Computed values

We ran r²SCAN with HSE06 band edges on a Mg dopant on a Ga site in trigonal ordered Ga₀.₅Al₀.₅N (space group P3m1, #156) (remark: further charges may be stable) and found that its E(−/0) - E_VBM is 0.73 eV and its E_CBM - E(−/0) is 3.48 eV.

When a Mg dopant on an Y site in M-type yttrium tantalate (growth conditions giving the lowest defect formation energy) is calculated with r²SCAN with HSE06 band edges (remark: further charges may be stable), the formation energy with the Fermi level at midgap is 0.63 eV.

When a (110) slab of orthorhombic nickel digermanide (space group Cmce, #64) (outermost layer Ge, subsurface Ni) is calculated with r²SCAN, the work function is 4.69 eV.

When a vacant P site in rhombohedral ZnAlPSe (space group R3m, #160) is calculated with DD-RSH-CAM (remark: further charges may be stable), the E(2−/−) - E_VBM is 2.61 eV, the E_CBM - E(2−/−) is 0.60 eV, the E(3−/2−) - E_VBM is 3.01 eV and the E_CBM - E(3−/2−) is 0.20 eV.

We ran r²SCAN with HSE06 band edges on a Cu dopant on a Zr site in orthorhombic zirconia (space group Pca2₁, #29) (growth conditions giving the lowest defect formation energy) (remark: further charges may be stable) and found that its formation energy with the Fermi level at midgap is 0.98 eV.

We ran PBE0 on a Hf dopant on a Si site complexed with a B dopant on a Si site in beta-silicon nitride and found that its E_bind (B_Si (q = 0) + Hf_Si (q = 0) → (B_Si–Hf_Si) (q = 0), positive if bound) is 0.48 eV and its E_bind (B_Si (q = -1) + Hf_Si (q = 0) → (B_Si–Hf_Si) (q = -1), positive if bound) is 0.38 eV.

We ran HSE06 on the random-alloy phase of GaPAs (As fraction 0.509) (space group F-43m, #216) and found that its band gap from the valence band maximum to the conduction band edge at L is 2.07 eV, its separation between the VBM and the conduction-band edge close to wave vector (0.85, 0, 0) is 2.09 eV and its separation between the VBM and the conduction-band edge close to wave vector (0.35, 0.35, 0.35) is 2.27 eV.

When Ca/Ti site exchange in orthorhombic CaTi₅O₁₁ (space group Pnma, #62) (charge: 0) is calculated with r²SCAN, the formation energy of a pair of neighbouring anti-site defects is 2.46 eV.

When a (011) slab of monoclinic sodium hydrogen selenate (space group P2₁/c, #14) (outermost layer O, subsurface O and O) is calculated with r²SCAN, the surface energy per unit area is 0.25 J/m2.

When Mg on Tm's site in Tm3B5O12 (space group Pmna) (site 8i at 0.14 -0.0 0.31) is calculated with r²SCAN with HSE06 band edges (remark: further charges may be stable), the number of unpaired non-4f electrons (q = 0) is 1 and the number of unpaired non-4f electrons (q = -1) is 0.00.

We ran r²SCAN on the random-alloy phase of Ca₂Ga₁.₂₈₆Al₀.₇₁₄O₅ (space group Ima2, #46) and found that its volume per atom is 11.8 Å3/atom.

We ran r²SCAN+rVV10 on a neutral vacant Te site in tetragonal Ta₂Te (space group P4/nmm, #129) (tellurium chemical potential at its upper limit) and found that its defect formation enthalpy ΔH_f is 1.70 eV.

We ran r²SCAN+rVV10 on a neutral As vacancy in α-As2Te3 (space group C2/m) (site 4i at 0.12 0 0.44, As-rich) and found that its E_f (unrelaxed) is 1.94 eV.

We ran DD-RSH-CAM on Si on Ga's site in InGaAs2 (space group I-42d) (remark: further charges may be stable) and found that its E(0/+) - E_VBM is 0.99 eV and its E_CBM - E(0/+) is 0.00 eV.

We ran HSE06 on orthorhombic InSnF₃ (space group Cmc2₁, #36) and found that its computed bandgap in the monolayer limit is 2.98 eV.

When a vacant Sr site in orthorhombic Sr₃In₂P₄ (space group Pnnm, #58) (4g position, fractional coordinates 0.29, 0.2, 0, growth environment where the defect forms most readily) is calculated with r²SCAN+rVV10 with HSE06 band edges (remark: further charges may be stable), the formation energy with the Fermi level at midgap is 1.95 eV.

When a Si dopant on a Ga site in monoclinic CuGaTeSe (space group Cc, #9) is calculated with DD-RSH-CAM (remark: further charges may be stable), the E(−/+) - E_VBM is 1.46 eV and the E_CBM - E(−/+) is 0.30 eV.

We ran r²SCAN on a (010) slab of CrB-type ZrAl (space group Cmcm, #63) (outermost layer Zr, subsurface Al) and found that its tensile surface stress τ averaged over in-plane directions is 0.3 N/m.

We ran r²SCAN+rVV10 with HSE06 band edges on a F dopant on a Te site in tetragonal Ga₂TeSe₂ (space group I4₁md, #109) (growth conditions giving the lowest defect formation energy) and found that its energy of formation for net charge +1 with the electron chemical potential at the VBM is 0.90 eV, its energy of formation for net charge 0 with the electron chemical potential at the VBM is 1.99 eV and its energy of formation for net charge -1 with the electron chemical potential at the VBM is 3.30 eV.

When a (10-10) slab of hexagonal Zr₃CoNiPdAl₃ (space group P-6, #174) (outermost layer NiAl, subsurface Zr and, on the other side, outermost layer Al, subsurface Pd) is calculated with r²SCAN, the mean E_surf is 2.04 J/m2 and the average isotropic surface stress (positive = tensile) is 1.5 N/m.

We ran r²SCAN on 2H-copper scandium oxide (space group P6₃/mmc, #194) and found that its energy above the hull (EAH) is 12 meV/atom, its cohesive energy E_c is 5.99 eV/atom and its density ρ is 4.59 g/cm^3.

When an O dopant on a P site complexed with an O dopant on a P site in gallium phosphide is calculated with HSE06 (remark: the host may rearrange around O_P–O_P(0)), the metastable E(0/+) - E_VBM is 0.36 eV, the metastable E_CBM - E(0/+) is 1.88 eV, the metastable E(−/0) - E_VBM is 2.22 eV and the metastable E_CBM - E(−/0) is 0.02 eV.

When a (100) slab of Aurivillius-phase Bi₂W₂O₉ (space group Pbcn, #60) (outermost layer a half layer of O, subsurface O and W, from the bulk band edges) is calculated with HSE06, the valence band maximum below the vacuum level is 8.83 eV.

When a neutral vacant As site in rhombohedral HgSbAs (space group R3m, #160) (arsenic chemical potential at its upper limit) is calculated with r²SCAN+rVV10, the defect formation enthalpy ΔH_f is 1.13 eV.

We ran r²SCAN on a dilute Sr solute on Hf's site in rock-salt HfN (space group Fm-3m) (remark: with a chemical potential of -1.16 eV for the replaced atom) and found that its solution energy E_sol (elemental solute reference) is 1.14 eV.

We ran r²SCAN on a (110) slab of cubic CoBe₅ (space group F-43m, #216) (outermost layer a half layer of Be, subsurface CoBe₃) and found that its outward displacement of the outermost Be atoms relative to the slab centre is -0.13 angstrom.

When tetragonal ordered Hg₀.₂₅Cd₀.₇₅Te (space group P-4m2, #115) is calculated with r²SCAN+rVV10, the nearest-neighbour Cd–Te distance is 2.82 angstrom and the nearest-neighbour Hg–Te distance is 2.83 angstrom.

We ran r²SCAN with HSE06 band edges on an In dopant on a Cd site in trigonal ordered Cd₀.₂Zn₀.₈S (space group P3m1, #156) (Wyckoff site 1a, x = 0, y = 0, z = 0) (remark: further charges may be stable) and found that its number of unpaired electrons (q = +1) is 0.00 and its number of unpaired electrons (q = 0) is 1.

We ran r²SCAN+U+rVV10 on monoclinic Cr₃O₈ (space group C2/m, #12) and found that its centre-to-centre layer separation in the crystal is 5.85 angstrom and its closest atomic contact between neighboring layers is 2.77 angstrom.

When a H dopant on an O site in monoclinic ordered Hf₀.₅Zr₀.₅O₂ (space group P2₁, #4) (Wyckoff site 2a, (x, y, z) = (0.43, 0.14, 0.37), atomic chemical potentials minimizing the defect formation energy) is calculated with r²SCAN with HSE06 band edges (remark: further charges may be stable), the energy of formation for net charge +1 with the electron chemical potential at the VBM is -3.49 eV, the energy of formation for net charge 0 with the electron chemical potential at the VBM is 1.34 eV and the energy of formation for net charge -1 with the electron chemical potential at the VBM is 6.17 eV.

We ran r²SCAN+rVV10 on the (11-2) surface of C3H6N7NaO2 (space group C2/c) (ending in half a plane of Na2H6 over CH2NO2) and found that its surface energy per unit area is 0.28 J/m2.

When a Ru dopant on a Nb site in ferroelectric lithium niobate is calculated with r²SCAN with HSE06 band edges (remark: further charges may be stable), the E(2−/−) - E_VBM is 3.55 eV, the E_CBM - E(2−/−) is 1.48 eV, the E(3−/2−) - E_VBM is 3.94 eV and the E_CBM - E(3−/2−) is 1.09 eV.